DFT results

Within PBEsol, atomic site-swapping disorder in MoSi$_2$ in I4/mmm (degree of long-range order η = 0.76, 1 for perfect order, 0 for a random alloy) is found to have a density ρ of 6.14 g cm⁻³ and a volume dilatation referred to a perfect lattice of as many sites (uncertain by no less than 0.5 percentage points) of 3.4 %.

Within DD-PBE0 on HSE06 geometries, an interstitial Cu atom in alpha-Al$_2$O$_3$ in R$\bar{3}$c (charge +3, spin 1, about S6 symmetry, nucleus: Cu with 6 O at 1.92 Å, part of the defect and with the most spin) (remark: transition-metal guests' couplings missed their lab check; the orbital term is left out, and may be large) is found to have a ⁶³Cu anisotropic HFCC T with A∥ = A$_{iso}$ + 2T of -8.65 MHz.

interstitial B at the (111) twin boundary in MnP-type NiSi (one solute atom per 1.14 nm²) was studied in RPBE (remark: not checked against measurements; the cut leaves faces that lie above the crystal's plain ones), where its Rice-Wang change in work of separation per solute atom, solute left in its as-cleaved position (negative if embrittling) equals 0.83 eV.

H at the Σ11 (113) symmetric tilt boundary about [1$\bar{1}$0] in fcc Al (interstitial site, solute coverage 1.08 atoms/nm²) was studied in r2SCAN, where its shortest H-Al contact equals 1.74 angstrom and its normal expansion relative to the clean grain boundary equals 0.03 angstrom.